DFT (r2SCAN) gives a neutral Rh-on-Mo antisite in MoRh2 in Cmcm (36-atom cell, Rh-rich) a formation energy of -0.5 eV.
DFT (LDA) predicts that the neutral Va_Zn defect (site 6 of 8) in monoclinic ordered ZnS0.125Se0.5Te0.375 in Pm, no. 6 (32-site supercell, all Δμ = 0 relative to the elemental phases) (remark: doubtful) has a formation energy of 2.7 eV.